First-principles data

| Formula | Theory | Remark | Result |
|---|---|---|---|
| single Ir adatom at a B-type step on Ir(111) | transition-state theory on PBEsol with r²SCAN+rVV10's prefactor | the same calculation in r2SCAN+rVV10 missed its lab check on barriers | k_terrace per path for hopping (T = 25 °C) 330000 s⁻¹; k_terrace per path for hopping (T = 100 °C) 7.9e+06 s⁻¹; k_terrace per path for hopping (T = 250 °C) 2.9e+08 s⁻¹; k_terrace per path for hopping (T = 400 °C) 2.2e+09 s⁻¹ |
| lone rhodium adatom at an A step on Rh(111) whose edge has tungsten in every second site | transition-state theory on PBEsol | the same calculation in r2SCAN+rVV10 missed its lab check on barriers; the added element's arrangement is assumed | k_terrace per path for hopping (T = 25 °C) 5.9e+07 s⁻¹; k_terrace per path for hopping (T = 100 °C) 5e+08 s⁻¹; k_terrace per path for hopping (T = 250 °C) 5.6e+09 s⁻¹; k_terrace per path for hopping (T = 400 °C) 2.1e+10 s⁻¹ |
| single Cu adatom at a B-type step on Cu(111) with Zn in every other edge site | transition-state theory on r²SCAN+rVV10 | this method missed its lab check on barriers; the added element's arrangement is assumed; only a scale, as the barrier is under 3 kT | k_terrace per path for hopping (T = 25 °C) 2.6e+11 s⁻¹; k_terrace per path for hopping (T = 100 °C) 4e+11 s⁻¹; k_terrace per path for hopping (T = 250 °C) 6.3e+11 s⁻¹; k_terrace per path for hopping (T = 400 °C) 8.1e+11 s⁻¹ |
| Cu monomer at an A step (square microfacet) on Ru(0001) | transition-state theory on RPBE with PBEsol's prefactor | the same calculation in r2SCAN+rVV10 missed its lab check on barriers; only a scale, as the barrier is under 3 kT | k_terrace per path for hopping (T = 100 °C) 1e+11 s⁻¹; k_terrace per path for hopping (T = 250 °C) 2.5e+11 s⁻¹; k_terrace per path for hopping (T = 400 °C) 3.9e+11 s⁻¹ |